Simulation summary

Compound; System; Method; Remark; Et − Ev (-1/-2), In0.5Ga0.5As [eV]
an As dangling bond (backed by one As, one Ga and one In) with added Cl near the interface of Al2O3 on As-terminated In0.5Ga0.5As(001); 0.9 Å into the In0.5Ga0.5As from interface 1, the upper As-terminated (001) face of In0.5Ga0.5As against Al2O3; TASK; "one site in one model; a lower structure may be missing; the passivant doesn't stay bonded at the defect; the defect moves or rebonds away from this site; the same calculation in HSE06 missed its lab check"; 0.33